Ta (Im-3m), free-standing 1.81 nm thick (111) film, 19 atomic layers, 300 K, current along [1-21]
functional: r²SCAN
remark: not checked against measurements; magnetic here, unlike the bulk, perhaps spuriously; functionals differ widely on its moments
ballistic-limit G/W (chemical potential shift Δμ = -0.2 eV): 18.7 G₀/nm
ballistic-limit G/W (chemical potential shift Δμ = -0.1 eV): 16.2 G₀/nm
ballistic-limit G/W (chemical potential shift Δμ = +0.1 eV): 14.6 G₀/nm
ballistic-limit G/W (chemical potential shift Δμ = +0.2 eV): 13.4 G₀/nm

vacuum-separated Hf$_{0.5}$Zr$_{0.5}$O$_{2}$ (001) slab containing 2 cation planes and constructed from the tetragonal structure (space group P42/nmc), indexed on a 3.6 × 3.6 × 5.2 Å cell, Hf and Zr in alternate planes, bare, held to its symmetry
functional: r2SCAN+rVV10
remark: not checked against measurements; keeps its phase only while its symmetry is held
average cation Bader charge in cation layer 1 from the surface (averaged over both surfaces): 2.59 e

c-silicon, diffusion of Si-site Te via Si vacancies, path: the lowest for long-range travel, charge 0
functional: r²SCAN
remark: a change of spin could lower the barrier; this method missed its lab check
ΔV$_{m}$ (> 0 if the migration barrier rises under compression): -9.3 Å^3
lowest slope of migration energy vs. tensile biaxial strain in the (001) plane among hop orientations: 54 meV/%
highest slope of migration energy vs. tensile biaxial strain in the (001) plane among hop orientations: 80 meV/%
lowest (signed) strain coefficient of the migration energy among orientations, under uniaxial tension along [110]: -26 meV/%
maximum strain derivative of the migration barrier over orientations, uniaxial stress along [110] (tensile strain positive): 93 meV/%

Mo(110) with 0.9 F per nm² on its terrace, etch step *Mo + *F → MoF(g) (the Mo is an adatom, and takes F from the terrace), 1.12 nm² cell
functional: RPBE//r2SCAN+rVV10
remark: not checked against measurements
E$_{rxn}$ to the adsorbed product state: 0.06 eV
energy change to the adsorbed product in its lowest-energy binding mode found: -0.42 eV

lone manganese atom on a free-standing one-layer 1T-HfSe$_{2}$ membrane with one missing Se atom in the top face
functional: RPBE on r2SCAN+rVV10 geometries
remark: not checked against measurements
activation energy for passing through the sheet from above, starting from the landing site: 1.40 eV
out-of-plane diffusion barrier across the sheet from the bottom side, from the landing site: 1.57 eV

RuO⁺ formation from gas-phase RuOF (e⁻ + RuOF → RuO⁺ + F + 2e⁻)
functional: r2SCAN-D4//ωB97X-D3(BJ)
remark: not checked against measurements; a ground state's spin is unsure
thermodynamic energy threshold E$_{thr}$ at 0 K: 13.64 eV

a-In-Zn-O (cation ratio In:Zn = 1:5), Zn atom (with a share of the trapped electrons; neighbours O at 1.91, 1.97 and 2.32 Å; nearest metal Zn at 2.48 Å; 4.25 Å from the defect) at interstitial H (charge -1; as a hydroxyl; nearest metals Zn at 2.4 Å, Zn at 2.5 Å, In at 2.6 Å, Zn at 2.7 Å and In at 2.9 Å)
functional: r²SCAN
remark: a learned potential made the glass; it may ionize in a larger cell; metals trap two of the electrons, and in HSE06 such forms are almost never as stable as charge +1
gain ΔN$_{s}$ in sphere-integrated s-state occupation, referenced to the same atom in the defect-free system: 0.09

gaseous Ru(O)H2, name: dihydridooxoruthenium
functional: r2SCAN-D4//ωB97X-D3(BJ)
remark: not checked against measurements
IP_vert: 9.34 eV
adiabatic ionization energy (rearranged cation): 8.30 eV
EA_v: 1.11 eV
electron affinity (adiabatic): 1.51 eV
vertical detachment energy (VDE) of the anion: 1.91 eV

monoclinic InGaZnO$_{4}$ (IGZO) (P2/m), $\mathrm{V_{Ga}}$-$\mathrm{H_{i}}$, Ga and Zn ordered in rows, charge -1, spin 1/2, about C1 symmetry, nucleus: Ga with 5 O at 1.86 to 2.18 Å, 1.89 Å from the atom with the most spin
functional: DD-PBE0 on HSE06 geometries
remark: this charge is never the stable one; the isotropic part lacks core polarization
isotropic hf interaction constant a of ⁶⁹Ga: -89.7 MHz
⁶⁹Ga anisotropic hyperfine parameter b (A∥ = a + 2b): -0.88 MHz

fluorinated anatase TiO2(101), with 10.3 F per nm², reaction Ti* + 4 F* + SiCl4(g) → Ti vacancy + TiF3Cl(g) + SiFCl3(g) at a top Ti atom (originally bonded to 4 O and 2 F), 1.16 nm² cell
functional: HSE06-D3(BJ)//r2SCAN+rVV10
remark: r2SCAN+rVV10 missed its lab check on which materials etch
overall reaction energy, normalized per atom removed: 3.37 eV

antipolar Pbca ZrO$_{2}$ co-doped with 3.12% La on the cation sublattice and 1.56% F on the anion sublattice, stress-free, one quasi-random Zr31LaO63F cell
functional: r2SCAN+rVV10
effective coordination number of lanthanum: 6.9
mean bond length of lanthanum atoms: 2.366 Å
effective coordination number of zirconium: 6.8
mean bond length of zirconium atoms: 2.151 Å
effective coordination number of oxygen: 3.4
mean bond length of oxygen atoms: 2.151 Å

Si dangling bond bonded to two Si atoms and one Ge atom near the interface of a HfO$_{2}$/SiO$_{2}$ gate stack on strained Si$_{0.75}$Ge$_{0.25}$(001), Si$_{0.75}$Ge$_{0.25}$ at the in-plane lattice constant of Si, 0.4 Å into the Si0.75Ge0.25 from interface 1, the upper (001) face of Si0.75Ge0.25 against SiO2, total charge 0, reaction: among the atoms of Si• + HF, a step that breaks Ge-Si, Hf-F and O-H and forms Si-F and Si-H
functional: HISS
remark: one path at one site in one model; a more direct path may be much lower; not checked against measurements
E$_{TS}$ − E$_{IS}$: 3.24 eV
reverse barrier: 2.24 eV